DFT results

According to transition-state theory on r2SCAN+rVV10, the reaction C2H5O* → C2H4 + OH* at a full inhibitor layer of ethanol (bound by EtOH + OH* → C2H5O* + H2O; 3.4 per nm²) on a-SiO₂ slab with 4.1 surface OH per nm² (supercell area of 1.45 nm²) (remark: this method missed its lab check on layers' densities and losses; one patch of a glass that a learned potential made; the slab has a lower form; with estimated vibrations) has a log10 of the site-normalised net rate (s⁻¹) at 150 °C, parallel reactions not considered of -16.2, a log10 of the site-normalised net rate (s⁻¹) at 250 °C, parallel reactions not considered of -10.7, a log10 of the site-normalised net rate (s⁻¹) at 350 °C, parallel reactions not considered of -6.9 and a log10 of the site-normalised net rate (s⁻¹) at 450 °C, parallel reactions not considered of -4.2.